According to optB88-vdW//r²SCAN+rVV10, the reaction RuO4 → RuO3* + O* at a full inhibitor layer of methanesulfonic acid (bound by MeSO3H → CH3SO3* + ½ H2; 5.7 per nm²), less one molecule per cell, on bare Ru(0001) (1.57 nm² cell) (remark: not checked against measurements; from a constrained structure, not a true saddle; the inhibitors move aside, over an unknown barrier) has a transition-state level, with the zero of energy at the separated reactants of -2.12 eV and a ΔETS, inhibited minus uninhibited surface, each at its best site of 2.45 eV.
At the ωB97M-V//r²SCAN+rVV10 level, the reaction [C4H8O]* + Mo(PhEt)2 → [C4H8O]Mo(PhEt)* + PhEt (Mo(PhEt)2 = bis(ethylbenzene)molybdenum) at a full inhibitor layer of butanal (bound by butanal → C4H8O*; 0.9 per nm²) on amorphous Si3N4 with 4.3 NH2 and 4.3 NH per nm² (1.16 nm² cell) (remark: not checked against measurements; from a constrained structure, not a true saddle; its edge-sharing tetrahedra may be unusually reactive; one patch of a glass that a learned potential made; the slab has a lower form) shows a transition-state level, with the zero of energy at the separated reactants of 1.12 eV.
According to HSE06-D3(BJ)//r²SCAN+rVV10, the reaction O-[C4H12NSi]* + Hf(OtBu)4 → O-Hf(OtBu)3* + [C4H12NSi]OtBu (Hf(OtBu)4 = tetrakis(tert-butoxo)hafnium) at a full inhibitor layer of bis(dimethylamino)dimethylsilane (bound by SiMe2(NMe2)2 + H* → SiC4H12N* + C2H7N; 1.7 per nm²) on a-HfO₂ with a surface OH coverage of 6.7 per nm² (simulation cell cross-section 1.19 nm²) (remark: not checked against measurements; from a constrained structure, not a true saddle; one patch of a glass that a learned potential made) has a transition-state level, with the zero of energy at the separated reactants of 1.39 eV.
At the optB88-vdW//r²SCAN+rVV10 level, the reaction [C4H10O2Si]H* + HfCp(NMe2)3 → [C4H10O2Si]Hf(C5H5)(NMe2)2* + HNMe2 (HfCp(NMe2)3 = (cyclopentadienyl)tris(dimethylamido)hafnium) at a full inhibitor layer of butyltrihydroxysilane (bound by Si(nBu)(OH)3 + H* → SiC4H11O2* + H2O; 2.8 per nm²) on a-SiO₂ with a surface OH coverage of 4.1 per nm² (simulation cell cross-section 1.45 nm²) (remark: not checked against measurements; from a constrained structure, not a true saddle; one patch of a glass that a learned potential made; the slab has a lower form; the true top may be higher) shows a transition-state level, with the zero of energy at the separated reactants of -0.75 eV and an activation energy from the adsorbed state of 0.58 eV.
At the optB88-vdW//r²SCAN+rVV10 level, the reaction HfCp(NMe2)3 → C11H22HfN3* + H* (by C-H scission; HfCp(NMe2)3 = (cyclopentadienyl)tris(dimethylamido)hafnium) at a full inhibitor layer of methanethiol (bound by MeSH → CH3S* + ½ H2; 6.1 per nm²), less one molecule per cell, on bare Cu(111) surface (simulation cell cross-section 1.48 nm²) (remark: not checked against measurements; an unconfirmed saddle; the inhibitors move aside, over an unknown barrier) shows a transition-state level, with the zero of energy at the separated reactants of -0.01 eV, an activation energy from the adsorbed state of 1.06 eV and a ΔETS, inhibited minus uninhibited surface, each at its best site of 0.53 eV.
At the r²SCAN+rVV10 level, the reaction HfCp(NMe2)3 → C11H22HfN3* + H* (by C-H scission; HfCp(NMe2)3 = (cyclopentadienyl)tris(dimethylamido)hafnium) at a full inhibitor layer of acetic acid (bound by AcOH → C2H3O2* + ½ H2; 7.4 per nm²), less one molecule per cell, on bare W(110) surface (simulation cell cross-section 1.48 nm²) (remark: not checked against measurements) shows a transition-state level, with the zero of energy at the separated reactants of 1.94 eV, an activation energy from the adsorbed state of 2.45 eV and a ΔETS, inhibited minus uninhibited surface, each at its best site of 5.15 eV.
At the r²SCAN+rVV10 level, the reaction [C5H7O2]* + Ru(tmm)(CO)3 → [C5H7O2]Ru(tmm)(CO)2* + CO (Ru(tmm)(CO)3 = tricarbonyl(trimethylenemethane)ruthenium) at a full inhibitor layer of acetylacetone (enol) (bound by Hacac + OH* → C5H7O2* + H2O; 2.0 per nm²), less one molecule per cell, on a-TiO₂ with a surface OH coverage of 4.1 per nm² (simulation cell cross-section 1.46 nm²) (remark: not checked against measurements; an unconfirmed saddle; one patch of a glass that a learned potential made) shows a transition-state level, with the zero of energy at the separated reactants of 1.30 eV and an activation energy from the adsorbed state of 2.09 eV.
According to RPBE//r²SCAN+rVV10, the reaction Si(OH)(OtBu)3 → Si(OH)(OtBu)2* + OtBu* (Si(OH)(OtBu)3 = tris(tert-butoxy)(hydroxy)silane) on bare Mo(110) surface (simulation cell cross-section 1.12 nm²) (remark: r2SCAN+rVV10 missed its lab check on barriers; crowded by its periodic images) has a transition-state level, with the zero of energy at the separated reactants of 1.66 eV.
According to rev-vdW-DF2//r²SCAN+rVV10, the reaction [C4H9O3P]H* + MoOCl4 → [C4H9O3P]MoOCl3* + HCl at a full inhibitor layer of butylphosphonic acid (bound by BuPO3H2 + OH* → PC4H10O3* + H2O; 5.4 per nm²) on a-Al₂O₃ with a surface OH coverage of 7.2 per nm² (simulation cell cross-section 1.11 nm²) (remark: not checked against measurements; from a constrained structure, not a true saddle; one patch of a glass that a learned potential made; the reference layer relaxed to a lower form; the slab has a lower form; the true top may be higher) has a transition-state level, with the zero of energy at the separated reactants of 0.96 eV and an activation energy from the adsorbed state of 1.40 eV.
According to r²SCAN on r²SCAN+rVV10 geometries, the reaction Si-C + H2S → Si-SH + H-C of one molecule with one Si-C bond in hydrogenated amorphous silicon carbonitride (a-SiCN:H, 39 at.% H, Si₃₆N₂₂C₂₈H₅₄ cell) (at one 1.89 Å bond picked for a low transition state and for a low product, with the attacked Si bonded to 1 H, 1 N and 2 C, and the leaving C to 1 H and 3 Si at angles of 90°, 110° and 146° to the bond) (remark: barely checked against measurements; the glass is a bond-switching model; probably about 0.2 eV too low, to judge by coupled cluster on molecules) has a barrier height ΔE‡ relative to the infinitely separated molecule and glass of 1.49 eV and a reaction barrier measured from the molecule's most stable state beside the bond of 1.67 eV.
According to RPBE//r²SCAN+rVV10, the reaction imidazole → N2C3H3* + H* (by N-H scission, with the H going to the surface's N) on TiN(100) (clean surface) (simulation cell cross-section 1.16 nm²) (remark: r2SCAN+rVV10 missed its lab check on barriers) has a transition-state level, with the zero of energy at the separated reactants of 0.87 eV.
At the r²SCAN+rVV10 level, the reaction Ru(tmm)(CO)3 → Ru(tmm)(CO)2* + CO (Ru(tmm)(CO)3 = tricarbonyl(trimethylenemethane)ruthenium) at a full inhibitor layer of butanethiol (bound by BuSH + OH* → C4H9S* + H2O; 5.2 per nm²) on a-InGaZnO₄ with a surface OH coverage of 6.9 per nm² (simulation cell cross-section 1.16 nm²) (remark: not checked against measurements; from a constrained structure, not a true saddle; one patch of a glass that a learned potential made; the slab has a lower form) shows a transition-state level, with the zero of energy at the separated reactants of 5.37 eV, an activation energy from the adsorbed state of 5.92 eV and a ΔETS, inhibited minus uninhibited surface, each at its best site of 4.70 eV.
At the HSE06-D3(BJ)//r²SCAN+rVV10 level, the reaction Ru(tmm)(CO)3 → Ru(tmm)(CO)2* + CO (Ru(tmm)(CO)3 = tricarbonyl(trimethylenemethane)ruthenium) at a full inhibitor layer of trimethoxy(propyl)silane (bound by Si(nPr)(OMe)3 + H* → SiC5H13O2* + CH4O; 2.3 per nm²) on hydroxylated m-ZrO₂(1̄11), bridging OH coverage 4.5 nm⁻² (simulation cell cross-section 1.33 nm²) (remark: not checked against measurements; from a constrained structure, not a true saddle) shows a transition-state level, with the zero of energy at the separated reactants of 5.05 eV, an activation energy from the adsorbed state of 5.63 eV and a ΔETS, inhibited minus uninhibited surface, each at its best site of 4.34 eV.